Compound, Symmetry, System, experimental value, Theory, Remark, Workfunction [eV]
monoclinic Mg₂Y₆C, "C2/m, #12", "(001)-oriented surface, 11.4 Å slab", -, r²SCAN, -, 3.80
Ti₅Ru₆As, -, "(001)-oriented slab, ca. 13 Å thick, in the ordered crystal's own setting, outermost Ti sites occupied by Mn", -, HSE06, -, 4.32
rhombohedral NaLuO₂, "R-3m, #166", "(10-10)-oriented surface, 4.8 Å slab", -, r2SCAN+rVV10, -, 3.63
rhombohedral TiCo₂Al₂, "R3m, #160", "(11-20)-oriented surface, 8.2 Å slab", -, r²SCAN, doubtful, 3.63
tetragonal YBiSe, "P4/nmm, #129", "(100)-oriented surface, 10.6 Å slab", -, rev-vdW-DF2, -, 4.75
monoclinic Sr₃Pd₂Sn₃, "C2/m, #12", "(010)-oriented surface, 4.7 Å slab", -, PBEsol, -, 3.13
tetragonal MgCu₂Zn₄, "I4/mmm, #139", "(101)-oriented surface, 7.7 Å slab", -, HSE06, -, 4.32
monoclinic In₄Bi, "C2/m, #12", "(001)-oriented surface, 11.0 Å slab", -, HSE12s, -, 3.97
hexagonal Co (cobalt), "P6/mmm, #191", "(0001)-oriented surface, 8.8 Å slab", "Co (P63/mmc): work function 5.2 eV (single crystal, (0001) face, angle-resolved photoemission)", HSE06, "doubtful: the run may have ended in a false, metastable or unconverged electronic or spin state", 5.04
monoclinic CaIrO₄, "P2₁/c, #14", "(010)-oriented surface, 7.7 Å slab", -, PBEsol, doubtful, 5.22
cubic MgRhNiIn, "F-43m, #216", "(110)-oriented surface, 4.4 Å slab", -, PBEsol, -, 3.97
RbKSc2As2O, I4mm, "(100) surface, 6.5 Å film", -, r2SCAN+D3(BJ)-ATM, -, 2.97
MnFe3PtNi3, Imm2, "(100) surface, 8.9 Å film", -, PBEsol, -, 4.70
TaW₂Mo, -, "(010)-oriented slab, ~11 Å thick, indexed on the ordered crystal's axes", -, LDA, -, 4.96
InSbSe₃, -, "neutral Sb vacancy defect in a sheet, periodic cell with 35 atoms", -, HSE06, doubtful, 5.87
monoclinic Ni₇Al₃, "C2/m, #12", "(010)-oriented surface, 3.6 Å slab", -, PBEsol, -, 4.77
monoclinic CoPt₂Ge₄, "C2/m, #12", "(010)-oriented surface, 8.3 Å slab", -, HSE06, -, 4.50
trigonal NbW₂, "P-3m1, #164", "(10-10)-oriented surface, 15.6 Å slab", -, rev-vdW-DF2, -, 4.43
hexagonal SrCu₂Sn, "P6₃/mmc, #194", "(10-10)-oriented surface, 7.6 Å slab", -, LDA, -, 3.58
monoclinic Pd₂Au, "C2/c, #15", "(001)-oriented surface, 9.2 Å slab", -, PBEsol, -, 5.48
L21 ScPt₂In, -, "(110)-oriented surface, 4.6 Å slab", -, HSE06, doubtful, 3.91
MgZr₂Au₃, -, "(101)-oriented slab, thickness ≈ 12 Å, indexed as {301} in the underlying tetragonal cell, Cu substituted for the outermost Au", -, r²SCAN, -, 3.91
orthorhombic Sr₃Al₂Sn₂, "Immm, #71", "(100)-oriented surface, 6.7 Å slab", -, r²SCAN, -, 3.16
rhombohedral Li₂OsCl₆, "R-3, #148", "nanosheet, number of layers: 2", -, r2SCAN+rVV10, -, 6.26
Au₂Cu₈Si, -, "(100)-oriented slab, ca. 13 Å thick, in the ordered crystal's own setting, outermost Au sites occupied by Ag", -, HSE06, -, 4.05
tetragonal Ti₄CuGa₅, "P4/m, #83", "(101)-oriented surface, 13.1 Å slab", -, HSEsol, -, 3.83
tetragonal Sr₂Pt₂Pd₂P₃, "I-4m2, #119", "(100)-oriented surface, 8.3 Å slab", -, HSE06, -, 3.81
hexagonal VNiGa, "P6₃/mmc, #194", "(10-10)-oriented surface, 10.7 Å slab", -, HSE03, -, 5.13
orthorhombic CaPtAl₄, "Cmcm, #63", "(110)-oriented surface, 4.0 Å slab", -, r²SCAN, -, 3.77
Rh5Al, Cmmm, "(010) surface, 11.4 Å film", -, r2SCAN+SOC, -, 4.82
hexagonal Au₂Cu, "P-62m, #189", "(10-10)-oriented surface, 6.5 Å slab", -, HSE06, -, 4.93
cubic MgHfCuZn, "F-43m, #216", "(110)-oriented surface, 9.0 Å slab", -, r²SCAN, -, 4.24